According to PBE0, Na substituting for Si (site 2 of 2) in 4H-SiC (space group P63mc) (1 in 16) has a computed HOMO-LUMO energy gap ΔEHL of 0.000 eV.
According to DFT (r2SCAN), the point defect V_Cl⁰ in a sheet of LuHCl (24-atom host supercell) has a computed HOMO-LUMO energy gap ΔEHL of 0.000 eV.
According to DFT (PBEsol), the point defect V_Cd⁰ (site 2 of 2) in ordered Cd0.75Zn0.25O (space group Cmmm) (32-atom host supercell) has a computed HOMO-LUMO energy gap ΔEHL of 0.000 eV.
According to LDA+U, the point defect Pb_S (site 2 of 3) in HfS3 (space group P21/m) (on 1 of 24 sublattice sites) has a computed HOMO-LUMO energy gap ΔEHL of 0.000 eV.